DFT results

HgSe<sub>2</sub>Te<sub>3</sub>Zn<sub>4</sub> (R3m)
functional: HSE06
calculated E<sub>g</sub> (direct): 1.094 eV